When aluminum incorporated on the tin sublattice in trigonal ZrSnTe4 (P-3m1) (substitution level 1/4) is calculated with r2SCAN+D3(BJ), the electronic density of states near the Fermi level (within about 0.4 eV) is 0.336 states/eV per atom.

When phosphorus incorporated on the germanium sublattice (next to 4 Ge) in tetragonal SiGe5C2 (P-42m) (substitution level 1/20) is calculated with LDA, the electronic density of states near the Fermi level (within about 0.4 eV) is 0.114 states/eV per atom.

When rhombohedral PtTe (R-3m) is calculated with PBEsol, the electronic density of states near the Fermi level (within about 0.4 eV) is 0.462 states/eV per atom.

We ran r2SCAN on rhombohedral MoCoNi3Si7 (R3m) and found that its electronic density of states near the Fermi level (within about 0.4 eV) is 0.402 states/eV per atom.

When TiPdSi2 (P21/m) is calculated with PBE, the electronic density of states near the Fermi level (within about 0.4 eV) is 0.431 states/eV per atom.

We ran PBE on orthorhombic Fe2Co2Ni (Imm2) and found that its electronic density of states near the Fermi level (within about 0.4 eV) is 1.073 states/eV per atom, its spin polarization around the Fermi energy is -54.37 % and its maximum spin magnetic moment on a single atom is 2.632 μ_B.

We ran PBE on a neutral ruthenium vacancy (site 1 of 3) in hexagonal Ru5Pt (P-6m2) (biaxial ε_∥ = +1.5% on (0001), 24 atoms/cell) and found that its electronic density of states near the Fermi level (within about 0.4 eV) is 1.079 states/eV per atom.

When N substituting for C (3-fold site) in TaSiC2 (P63mc) (25% N) is calculated with LAK, the electronic density of states near the Fermi level (within about 0.4 eV) is 0.285 states/eV per atom.

We ran r2SCAN on Se substituting for C (site 1 of 3) in ZrTa5C6 (P-3m1) (1 in 24) and found that its electronic density of states near the Fermi level (within about 0.4 eV) is 0.259 states/eV per atom.

We ran r2SCAN on gallium incorporated on the platinum sublattice (site 2 of 4) in monoclinic Pt4Ni4Ge3Si5 (Pm) (25% Ga substitution) (remark: doubtful: this method may have relaxed the cell to another structure than the given one) and found that its electronic density of states near the Fermi level (within about 0.4 eV) is 0.299 states/eV per atom.

We ran r2SCAN on bismuth incorporated on the tellurium sublattice (site 2 of 4) in monoclinic WTiMo2Te8 (Cm) (substitution level 1/16) (remark: doubtful: the average over energy may be far from the value at the Fermi level itself, and can even change the other way) and found that its electronic density of states near the Fermi level (within about 0.4 eV) is 0.373 states/eV per atom.

When FeCo2Ni2Pd3 (Pm) is calculated with PBE, the electronic density of states near the Fermi level (within about 0.4 eV) is 1.076 states/eV per atom, the spin polarization around the Fermi energy is -64.29 % and the maximum spin magnetic moment on a single atom is 2.926 μ_B.

We ran PBE on carbon incorporated on the nitrogen sublattice (site 1 of 6) in trigonal TiTaNb4N6 (P3m1) (5.56% C substitution) and found that its electronic density of states near the Fermi level (within about 0.4 eV) is 0.323 states/eV per atom.

When mercury incorporated on the silver sublattice in hexagonal argentous oxide (P-3m1) (substitution level 1/18) is calculated with r2SCAN+D3(BJ), the electronic density of states near the Fermi level (within about 0.4 eV) is 0.497 states/eV per atom.

We ran r2SCAN+D3(BJ) on hafnium incorporated on the titanium sublattice in monoclinic ZrTiSe3Te (Pm) (substitution level 1/4) and found that its electronic density of states near the Fermi level (within about 0.4 eV) is 0.250 states/eV per atom.

We ran PBE on zinc incorporated on the nickel sublattice in orthorhombic Fe3CoNi2 (Pmmm) (substitution level 1/12) and found that its electronic density of states near the Fermi level (within about 0.4 eV) is 0.948 states/eV per atom, its spin polarization around the Fermi energy is -44.38 %, its total spin moment m_s of the cell is 62.55 μ_B and its maximum spin magnetic moment on a single atom is 2.643 μ_B.

We ran PBEsol on NiAs-type nickel monotelluride (P6_3/mmc) and found that its electronic density of states near the Fermi level (within about 0.4 eV) is 0.629 states/eV per atom.

We ran PBEsol on Si substituting for C in Ti4GaAlC2 (P-6m2) (1 in 8) and found that its electronic density of states near the Fermi level (within about 0.4 eV) is 0.430 states/eV per atom.

We ran GFN1-xTB (tight binding) on a neutral silicon vacancy (next to 2 C) in tetragonal Si3C (P-4m2) (calculated in a cell of 32 atoms) and found that its electronic density of states near the Fermi level (within about 0.4 eV) is 0.221 states/eV per atom.

We ran WC on tetragonal Ti2ReB2 (P4/mbm) and found that its electronic density of states near the Fermi level (within about 0.4 eV) is 0.297 states/eV per atom.

We ran rev-vdW-DF2 on a neutral Mo-on-Nb antisite in NbMoS2Se2 (P-6m2) (24-atom cell) and found that its electronic density of states near the Fermi level (within about 0.4 eV) is 0.458 states/eV per atom.

When trigonal In3NAsSb (P3m1) is calculated with PBE+D3, the electronic density of states near the Fermi level (within about 0.4 eV) is 0.190 states/eV per atom.

When a neutral N vacancy (next to 6 Ti) in Ti3InN4 (Pm-3m) (32-atom cell) is calculated with PBEsol, the electronic density of states near the Fermi level (within about 0.4 eV) is 0.357 states/eV per atom.

When iron incorporated on the nickel sublattice (site 1 of 2) in monoclinic Pt2Ni3 (C2/m) (substitution level 1/18) is calculated with PBE, the electronic density of states near the Fermi level (within about 0.4 eV) is 1.382 states/eV per atom, the spin polarization around the Fermi energy is -48.34 %, the total spin moment m_s of the cell is 18.83 μ_B and the maximum spin magnetic moment on a single atom is 3.032 μ_B.

We ran LDA on indium incorporated on the tin sublattice in cubic SnGe (F-43m) (25% In substitution) and found that its electronic density of states near the Fermi level (within about 0.4 eV) is 0.299 states/eV per atom.

We ran LDA on lanthanum incorporated on the zirconium sublattice in monoclinic zirconium triselenide (ZrSe3) (P2_1/m) (12.5% La substitution) and found that its electronic density of states near the Fermi level (within about 0.4 eV) is 0.303 states/eV per atom.

When neutral titanium on the silicon site (site 3 of 6) in monoclinic HfZr2TiSi8 (Cm) (calculated in a cell of 24 atoms) is calculated with PBE, the electronic density of states near the Fermi level (within about 0.4 eV) is 0.407 states/eV per atom.

We ran vdW-DF-C09 on a neutral C vacancy (next to 2 Ti and 4 Zr) in Zr4TiC5 (C2/m) (30-atom cell) (remark: doubtful) and found that its electronic density of states near the Fermi level (within about 0.4 eV) is 0.206 states/eV per atom.

When a neutral silicon vacancy (site 4 of 5) in orthorhombic W4GeSi7 (Amm2) (calculated in a cell of 24 atoms) is calculated with LDA, the electronic density of states near the Fermi level (within about 0.4 eV) is 0.344 states/eV per atom.

When monoclinic HfTi2NiSi4 (Pm) is calculated with LDA, the electronic density of states near the Fermi level (within about 0.4 eV) is 0.578 states/eV per atom.

We ran PBEsol on neutral iridium on the silicon site in orthorhombic IrPtGeSi (Pmc2_1) (calculated in a cell of 32 atoms) and found that its electronic density of states near the Fermi level (within about 0.4 eV) is 0.366 states/eV per atom.

We ran LDA on platinum incorporated on the gold sublattice in β-Ti3Au (substitution level 1/8) and found that its electronic density of states near the Fermi level (within about 0.4 eV) is 1.167 states/eV per atom.